First-principles data

| Compound | Case | Theory | Bond length H-N (at the defect) [Å] | Distance H···N (to the nearest acceptor that the defect's H faces) [Å] | Bond length N-N (at the defect) [Å] |
|---|---|---|---|---|---|
| gallium nitride GaN | H interstitial defect neighboring a native N interstitial (Hᵢ–Nᵢ), charge 0, C1 symmetry | HSE06 at r²SCAN's lattice | 1.023 | 2.105 | 1.426 |